DFT results

With DFT-PBEsol, we obtain for W replacing Ru at the 1/3⟨11-20⟩(0001) edge dislocation in Ru (space group P6_3/mmc) (b = 1/3⟨11-20⟩, line direction ⟨1-100⟩, slip plane (0001), one defect per 9.3 Å of dislocation line) a W nearest-neighbour distance in bulk of 2.64 Å and a Löwdin atomic charge on W (bulk) of 0.20 e.